Computed values

Compound	Symmetry	Method	300 K effective density of valence-band states NV [cm^-3]	ΔE to next VB (same spin) [eV]	Absolute VBM↑–VBM↓ separation [eV]
AmKRb₂Cl₆	R3̄m	r2SCAN+rVV10	9.3e+20	0.00	1.75
KFe(HSO₄)(SO₄)·2H₂O	P1	r2SCAN+U	1.1e+21	1.95	1.34
Rb2MnO4	Pnma	r2SCAN+U	2e+20	0.00	1.57
HgCuNa₂F₆	P2₁/c	r2SCAN meta-GGA	3.3e+20	0.00	0.31
NiNb2O6	P1	r2SCAN+U	1.9e+20	0.39	0.23
TiRbCs₂Cl₆	C2/m	r2SCAN+U+rVV10	3.5e+20	1.77	1.85
V₂CuSrO₇	Pnma	r2SCAN meta-GGA	1.5e+21	0.00	0.13
Sr3ZnCoO6	P-1	r2SCAN+U	2.7e+20	0.00	0.02
ReSrBa₂O₆	R3̄	r2SCAN meta-GGA	5.6e+20	2.58	2.58
InCrSnF6	P3m1	r2SCAN+U+rVV10	5.1e+20	0.81	0.03
K₂NF₇	P1̄	r2SCAN meta-GGA	1.8e+21	0.00	0.21
Cu₂GdCeO₂Se₂	P4mm	r2SCAN meta-GGA	7e+20	0.99	1.02
AmCa₂SbO₆	Pc	r2SCAN meta-GGA	1.2e+21	0.00	1.79
Ta₂Zn₂CuO₈	C2/c	r2SCAN meta-GGA	3.7e+20	0.09	0.50
Cs2Pd4U6S17	P4/mnc	r2SCAN meta-GGA	5.4e+19	0.00	0.85
AlGdCO	R3̄m	r2SCAN meta-GGA	2.6e+19	0.00	0.45
CoV₃P₆O₂₄	P1	r2SCAN+U	6.9e+20	0.00	0.05
UAc₃Tl₃S₈	R3̄m	r2SCAN+rVV10	4.9e+19	0.25	0.89
Ac6TcO12	R-3	r2SCAN meta-GGA	1.1e+20	1.18	1.28
BaScAs₂O₈	C2/m	r2SCAN meta-GGA	1.6e+20	0.16	0.02
MgV4O10·4H2O	P-1	r2SCAN+U	1.9e+20	0.08	1.98
hexagonal MnErO₃	P6₃cm	r2SCAN+U	3.2e+20	0.00	0.48
K3GdBr6	C2	r2SCAN+rVV10	3.1e+20	0.01	0.06
GaMo4Te4S4	F-43m	r2SCAN meta-GGA	1.8e+20	0.00	0.01
RuAgCa₂O₆	R3	r2SCAN meta-GGA	4.5e+20	0.15	0.25
WZnF₆	R3̄	r2SCAN+U	1.5e+21	0.00	2.95
CoZnLi₂F₆	R3	r2SCAN+U	2.3e+21	0.00	0.69
Ni(NO3)2	R-3	r2SCAN+U	9.7e+19	0.01	0.62
TaNiLaSrO₆	Cm	r2SCAN+U	4e+20	0.03	0.03
CmVS₃	Pnma	r2SCAN meta-GGA	9.9e+19	0.00	0.17
C₂₄H₁₆CuF₆O₄	P1̄	r2SCAN+rVV10	4.8e+20	0.20	0.11
NpY₃Cs₃Se₈	R3̄m	r2SCAN+rVV10	3.3e+19	0.05	0.19